compound  system  functional  remark  result
In-Ga-Zn oxide (amorphous, 4:1:1 metal atomic ratio)  O atom (bonded to 2 In and 1 Ga; 3.51 Å from the defect) at an O vacancy holding two H (charge +2; as one H on metal and a hydroxyl; the missing O was bonded to 2 In, 1 Ga and 1 Zn; nearest metals In at 1.6 Å, Ga at 2.4 Å, In at 2.5 Å, Zn at 2.8 Å and In at 3.7 Å)  r2SCAN  such values missed their lab check; a learned potential made the glass  C_Q(¹⁷O) 4.99 MHz; EFG tensor asymmetry 0.23
amorphous In-Ga-Zn oxide (In:Ga:Zn = 2:2:1)  O atom (bonded to 1 In, 1 Ga and 1 Zn at 1.89 to 2.05 Å), defect-free, quenched sample 5  LAK on r2SCAN geometries  such values missed their lab check; a learned potential made the glass  C_Q(¹⁷O) 4.29 MHz
In-Ga-Zn oxide (amorphous, 2:1:2 metal atomic ratio)  O atom (bonded to 2 In, 1 Ga and 1 Zn; 2.78 Å from the defect) at an O vacancy (charge 0; the missing O was bonded to 1 In, 1 Ga and 2 Zn; nearest metals Zn at 1.5 Å, Ga at 1.7 Å, In at 1.9 Å, Zn at 2.6 Å and Zn at 3.6 Å)  r2SCAN  such values missed their lab check; a learned potential made the glass  C_Q(¹⁷O) -3.74 MHz; EFG tensor asymmetry 0.49
amorphous InGaZnO4 of low density (5.53 g/cm³)  O atom (bonded to 1 In, 1 Ga and 2 Zn; 2.69 Å from the defect) at an O vacancy (charge +2; the missing O was bonded to 1 In, 1 Ga and 1 Zn; nearest metals Ga at 1.8 Å, Zn at 1.8 Å, In at 2.2 Å, Zn at 2.8 Å and Zn at 3.3 Å)  r2SCAN  such values missed their lab check; a learned potential made the glass  C_Q(¹⁷O) -3.09 MHz; EFG tensor asymmetry 0.81
In-Ga-Zn oxide (amorphous, 1:3:6 metal atomic ratio)  O atom (bonded to 3 Zn; 2.79 Å from the defect) at an O vacancy holding one H (charge +1; as H on metal; the missing O was bonded to 1 Ga and 3 Zn; nearest metals Ga at 1.7 Å, Zn at 2.1 Å, Zn at 2.4 Å, Zn at 2.8 Å and Zn at 3.3 Å)  LAK on r2SCAN geometries  such values missed their lab check; a learned potential made the glass  C_Q(¹⁷O) 4.12 MHz
In-Ga-Zn oxide (amorphous, 2:1:3 metal atomic ratio)  O atom (bonded to 1 In and 3 Zn; 3.21 Å from the defect) at interstitial H (charge -1; as a hydroxyl; nearest metals Zn at 2.5 Å, Zn at 2.6 Å, In at 2.7 Å, In at 2.9 Å and Zn at 2.9 Å)  LAK on r2SCAN geometries  such values missed their lab check; a learned potential made the glass; it may ionize in a larger cell; metals trap two of the electrons, and in HSE06 such forms are almost never as stable as charge +1  C_Q(¹⁷O) 2.62 MHz
amorphous indium-gallium oxide (1:5 In:Ga)  O atom (bonded to 3 Ga; 2.60 Å from the defect) at an O vacancy holding one H (charge -1; as H on metal; the missing O was bonded to 3 Ga; nearest metals Ga at 1.9 Å, Ga at 2.0 Å, Ga at 2.6 Å, Ga at 3.2 Å and Ga at 3.4 Å)  LAK on r2SCAN geometries  such values missed their lab check; a learned potential made the glass; metals trap two of the electrons, and in HSE06 such forms are almost never as stable as charge +1  C_Q(¹⁷O) 4.67 MHz
amorphous gallium-zinc oxide (5:1 Ga:Zn)  O atom (bonded to 2 Ga and 1 Zn; 2.58 Å from the defect) at an O vacancy holding one H (charge +1; as H on metal; the missing O was bonded to 3 Ga; nearest metals Ga at 1.8 Å, Ga at 2.2 Å, Ga at 2.4 Å, Ga at 3.3 Å and Ga at 3.5 Å)  r2SCAN  such values missed their lab check; a learned potential made the glass  C_Q(¹⁷O) 4.35 MHz; EFG tensor asymmetry 0.78